Calculated properties

Calculations on BaSbO2Cl (Cmcm) with r2SCAN meta-GGA yield a mean electron mass of 0.91 m_e.

With r2SCAN meta-GGA, we obtain for orthorhombic LaPtAl3 (Pnma) a mean Bader basin volume (La) of 23.5 Å³, a mean Bader basin volume (Pt) of 37.0 Å³ and a mean Bader basin volume (Al) of 13.5 Å³.